First-principles data

PBEsol ΔSCF on r2SCAN+rVV10 geometries gives an F atom (in ClF, which has no bond to the surface; bonded to Cl; accepting an H bond from O) of reacted ClF3 (split into ClF2 (on Hf) and F (on Hf)) on monoclinic HfO2(-111) hydroxylated to 2.3 bridged and 2.3 terminal OH groups/nm² (surface coverage 0.76 nm⁻²) (remark: not checked against measurements; other products may be lower; less sure, as electrons probably drifted into a level that the hole pulls down) a F 1s binding energy shift with respect to the mean F bonded to Cl in the free ClF3 molecule (3 atoms) of -2.86 eV.